Simulation summary

Compound; Symmetry; Case; Functional; Remark; Result
Li2ZnPbO4; #121; -; PBEsol; -; calculated smallest direct gap 0.820 eV
Al2Si; P4/nmm; -; HSE06; -; volume 16.3 Å³/atom
Li2InI3; #115; pressurized to 4 GPa; r2SCAN+D3(BJ)-ATM; -; volume 28.8 Å³/atom
LuWN3; P21/m; -; r2SCAN; -; calculated band gap 1.49 eV
HgZn4Se4Te; Imm2; -; PET-OMAD-S (machine-learned potential); -; energy of formation -0.51 eV/atom
Ti3Ru4Al; #166; -; HSE06; -; calculated band gap 0.00 eV
PbSnTe2; #160; uniaxial strain ε = -1.2% along [1-100]; HSE06; -; calculated band gap 0.63 eV
TaNbWMo; #139; (001) plane strained biaxially by -1%; optPBE-vdW; -; calculated band gap 0.00 eV
Nb2VMn; #225; -; HSEsol; -; mean Fermi velocity 4.935 10⁵ m/s
NaBiF6 (sodium hexafluorobismuthate); #148; -; r2SCAN; doubtful; hole mass (harmonic mean over directions) 7.901 m_e
VB3; C2/m; -; HSE06; -; density of states within about 0.2 eV of the Fermi level 0.137 states/eV per atom
V6C5; #12; lattice parameters set to Nb6C5 values; r2SCAN; without LO-TO splitting; top optical phonon 723 cm-1
BaMg2Sb2; #139; -; HSE06; -; calculated band gap 0.89 eV
Y2NiZn; #123; -; PBEsol; -; "resistivity times mean free path, ρλ (in the basal plane) 12.38 10⁻¹⁶ Ω m²; resistivity times mean free path, ρλ (along c) 16.58 10⁻¹⁶ Ω m²; Poisson's ratio (Hill average) 0.302; longitudinal speed of sound in a polycrystal 4.517 km/s; transverse speed of sound in a polycrystal 2.406 km/s; elastic Debye temperature 294.2 K"
Sn2Si3Ge3; #6; -; HSE06; -; bulk modulus 71 GPa
Zn2GaPN4; #82; -; LDA; -; mean electron mass 0.33 m_e
Cd5SnS4Se2; #164; -; r2SCAN+SOC; -; volume 21.8 Å³/atom
Nb4VCN4; #187; -; r2SCAN-L; -; volume 10.6 Å³/atom
Zn4SeS2Te; #82; (100) plane strained biaxially by -2%; r2SCAN; -; volume 22.0 Å³/atom
RbMgH2F; #123; uniaxial strain ε = +0.75% along [110]; PBEsol+D4; without LO-TO splitting; top optical phonon 1099 cm-1
Ti4Zn; I4/mmm; +2.4% biaxial strain in the (100) plane; PBEsol; -; "density of states within about 0.2 eV of the Fermi level 1.179 states/eV per atom; energy relative to the unstrained cell 9.474 meV/atom; mean in-plane stress, positive in tension 4.089 GPa"
CsKH2O2; P1; -; r2SCAN-L; -; volume 16.6 Å³/atom
Lu4NO3; #221; -; r2SCAN; -; "density 12.33 g/cm³; mean distance to the nearest neighbour 2.341 Å; lattice constant a 4.682 Å; mean distance from the Lu site to its 6 nearest neighbours 2.341 Å"
Ga2STe2; #44; -; HISS; -; calculated smallest direct gap 2.890 eV